Computed values

vdW-DF2 run on MoO₂Cl₂ on a (2×1)-O overlayer at threefold hollows on W(110), θ_O = 1/2 ML, molecular adsorbate, areal density 0.88 nm⁻² (remark: partly dissociated, with a bond stretched by over 18%; at best metastable, as a reacted form is lower in r2SCAN+rVV10) finished: shortest adsorbate–surface O–W distance = 2.11 Å